Within transition-state theory on r²SCAN+rVV10, a lone W adatom on the Au-alloyed Mo(110) surface, with Au in 25% of top-layer sites (remark: not checked against measurements; the adatom is metastable, as it's lower once it enters or rearranges the surface; the added element's arrangement is assumed; the prefactor is assumed, and may be tenfold off) is found to have a per-path rate constant for adatom exchange with a surface atom at 25 °C of 0.00067 s⁻¹, a per-path rate constant for adatom exchange with a surface atom at 100 °C of 0.89 s⁻¹, a per-path rate constant for adatom exchange with a surface atom at 250 °C of 3200 s⁻¹ and a per-path rate constant for adatom exchange with a surface atom at 400 °C of 300000 s⁻¹.

Within transition-state theory on RPBE with r²SCAN+rVV10's prefactor, a single Ti adatom on Al(100) (remark: the same calculation in r2SCAN+rVV10 missed its lab check on barriers; functionals disagree on its spin; the prefactor is assumed, and may be tenfold off) is found to have a per-path rate constant for adatom exchange with a surface atom at 25 °C of 4.5e+09 s⁻¹, a per-path rate constant for adatom exchange with a surface atom at 100 °C of 1.8e+10 s⁻¹, a per-path rate constant for adatom exchange with a surface atom at 250 °C of 8.4e+10 s⁻¹ and a per-path rate constant for adatom exchange with a surface atom at 400 °C of 2e+11 s⁻¹.